DFT results

compound & space group & experimental value & theory & remark & highest optical phonon frequency at Γ [1/cm] \\
\hline
monoclinic YTaO$_{4}$ (yttrium tantalate) & P2$_{1}$, No. 4 & YTaO4 (M fergusonite (monoclinic)): highest zone-centre phonon 825 cm⁻¹ (Raman-active modes only, Raman spectroscopy) & MACE-MPA-0+D3(BJ) (machine-learned potential) & without LO-TO splitting & 777 \\